Computed values

When orthorhombic BiWO4 (space group #63) is calculated with r2SCAN, the rigidity modulus is 69 GPa and the Young modulus is 179 GPa.